Computed values

Compound, Symmetry, Functional, Remark, Magnetic moment [μB/atom]
Mg2HgMnTe4, P3m1, LDA (VWN), not the ground state, 0.6